DFT results

L12 Ni3Mn, +1% uniaxial strain along [110]
functional: DFT-r2SCAN
ρ_calc: 8.549 g/cm3
average nearest-neighbor distance: 2.508 Å
shortest Mn–neighbor distance in the first coordination shell: 2.508 Å
distance from Mn to its farthest first-shell neighbor: 2.534 Å
average transverse strain: -0.260 %

AgK2F5 (P4/mmm)
functional: DFT-r2SCAN
ρ_calc: 3.244 g/cm3
average nearest-neighbor distance: 2.243 Å
a-axis lattice constant: 5.796 Å
cell parameter along the c axis: 4.283 Å
average nearest-neighbor distance around K (CN = 10): 2.951 Å

CdZnPt8Co2 (I4/mmm)
functional: DFT-r2SCAN
ρ_calc: 17.45 g/cm3
average nearest-neighbor distance: 2.695 Å
a-axis lattice constant: 3.909 Å
cell parameter along the c axis: 23.13 Å
average nearest-neighbor distance around Zn (CN = 12): 2.771 Å
average nearest-neighbor distance around Cd (CN = 12): 2.771 Å

ScGeS (P4/nmm)
functional: DFT-PBEsol
ρ_calc: 4.714 g/cm3
average nearest-neighbor distance: 2.589 Å
a-axis lattice constant: 3.581 Å
cell parameter along the c axis: 8.219 Å
average Sc-site bond length (9 nearest neighbors): 2.807 Å

Pd3Zn6IrRu2 (Cmmm)
functional: DFT-r2SCAN
ρ_calc: 11.22 g/cm3
average nearest-neighbor distance: 2.587 Å
a-axis lattice constant: 4.251 Å
unit-cell parameter b: 12.75 Å
cell parameter along the c axis: 6.041 Å
average nearest-neighbor distance around Ir (CN = 8): 2.586 Å

ZnCdSrSi2 (I-4m2)
functional: DFT-r2SCAN
ρ_calc: 5.125 g/cm3
average nearest-neighbor distance: 2.682 Å
a-axis lattice constant: 4.462 Å
cell parameter along the c axis: 10.47 Å
average Cd-site bond length (4 nearest neighbors): 2.651 Å

AgLiP2 (C2/m)
functional: DFT-HSE06
ρ_calc: 3.789 g/cm3
average nearest-neighbor distance: 2.365 Å
a-axis lattice constant: 8.947 Å
unit-cell parameter b: 3.238 Å
cell parameter along the c axis: 5.819 Å
conventional-cell β: 113.2 deg

NbTiZr2Ge2 (P-4m2)
functional: DFT-r2SCAN
ρ_calc: 7.064 g/cm3
average nearest-neighbor distance: 2.750 Å
average nearest-neighbor distance around Ti (CN = 8): 2.721 Å
average nearest-neighbor distance around Nb (CN = 8): 2.721 Å